When the point defect Co_C in carbon (space group #227) (charge -1, spin 1, about C3v symmetry, nucleus: C with 3 C at 1.49 to 1.52 Å and 1 Co at 1.76 Å, 1.76 Å from the atom with the most spin, mean of 3 alike) is calculated with r2SCAN on HSE06 geometries, the Voronoi spin population of the atom is 0.164 electrons.

When the band of the O-H stretch of hydrogen-bonded OH bonded to Ga and In (the lower in wavenumber of 2 such; one mode per cell) at the reacting site before the step O-SiH2(NEt2)* + H2O → O-SiH2(OH)* + HNEt2 (earlier: SiH2(NEt2)2 binds at O-H and loses NEt2 as HNEt2) on amorphous InGaZnO4 with 6.9 OH per nm² (1.2 nm² cell) is calculated with r2SCAN+rVV10 (remark: not checked against measurements; one small patch, and a learned potential made the glass), the I_IR per cell (E ⊥ surface) is 230 km/mol.

We ran HSE06 ΔSCF on r2SCAN+rVV10 geometries on an F atom (bonded to Hf of the surface; F-surface Hf 1.99 Å) of reacted NF3 (split into NO (with O from the slab, on O) and 3 × F (on Hf)) on hydroxylated monoclinic HfO2(001), with 7.6 bridging OH per nm² (coverage 0.95 per nm²) (remark: its lab check passed, but had no case like this; other products may be lower) and found that its BE(F 1s) relative to E_vac of the surface prior to adsorption (single-line experimental calibration) is 689.04 eV.

When an O atom (bonded to 3 Ga at 1.85 to 1.91 Å) in amorphous In-Ga-O with In:Ga = 1:2 (pristine, quenched model 8) is calculated with DFT-r2SCAN (remark: such values missed their lab check; a learned potential made the glass), the C_Q(¹⁷O) is 6.09 MHz and the quadrupolar asymmetry is 0.42.

We ran ωB97M-V/SMD//B3LYP-D4 on aqueous Ge–Si hydrolysis (cluster: GeH(OH)2-SiH3, model for: SiGe, reagent: H2O, assisting species: H3PO4) (with 3 extra water molecules treated explicitly, 1 mol L⁻¹ etchant, direct pathway involving no adduct) (remark: this method missed its lab check) and found that its complexation free energy at 25 °C (reactant complex minus separated reactants) is 11.9 kJ mol⁻¹, its ΔG(separated reactants → TS1) at 25 °C for Ge–Si cleavage with Ge–O formation and H transfer is 163.4 kJ mol⁻¹, its ΔG(separated reactants → intermediate) at 25 °C, with the bond cleaved and a new substituent on the central atom is 151.2 kJ mol⁻¹, its Gibbs energy ΔG at 25 °C of transition state 2 (2 hydrogen transfers) referenced to infinitely separated reactants is 165.7 kJ mol⁻¹ and its ΔG_PC relative to isolated reactants (T = 25 °C) is -15.2 kJ mol⁻¹.

We ran PBEsol on HSE06 geometries on Mg_Al–C_Al in alpha-alumina (charge -1, spin 1/2, about C1 symmetry, nucleus: Mg with 6 O at 1.94 to 2.10 Å, part of the defect, 2.96 Å from the atom with the most spin) (remark: the isotropic part lacks core polarization) and found that its A_iso(²⁵Mg) is -0.63 MHz and its anisotropic ²⁵Mg hyperfine coupling constant b (A∥ = a + 2b) is -0.17 MHz.

When Cd-substituted 4H-SiC (P63mc, 2.78% of Si atoms replaced, dopant density 1.3×10²¹ cm⁻³) (neutral dopants periodically arranged on hexagonal sites (4 C neighbors, symmetry 3m), undoped lattice constants from r2SCAN, SOC omitted) is calculated with TASK on r2SCAN geometries (remark: not checked against measurements; another form is close in energy, and other methods may prefer it; one dopant per cell can't show mixed charge states), the free-carrier-to-dopant ratio n_free/N_dop (carriers in host bands) is 0.00.

We ran HSE06 ΔSCF on r2SCAN+rVV10 geometries on a surface Zr atom (bonded to 6 O; 0.9 Å below the adsorbate-free surface's top heavy atom) beside reacted SiMe3Cl (split into C3H9Si (on O) and Cl (on Zr)) on bare m-ZrO2(001) surface (adsorbed at a surface density of 0.93 × 10¹⁴ per cm²) (remark: its lab check passed, but had no case like this; the surface is metastable, as it has a lower form; its calibration, in a metal, may not carry over; other products may be lower; less sure for a transition metal in a compound) and found that its BE(Zr 3d5/2) relative to E_vac of the surface prior to adsorption (single-line experimental calibration) is 187.29 eV.